DFT results

formula & symmetry & system & functional & surface energy [J/m2] \\
\hline
In$_2$Ga$_2$AlP$_5$ (010) & Imm2 & 6.0 Å thick film & GGA-PBEsol & 0.87 \\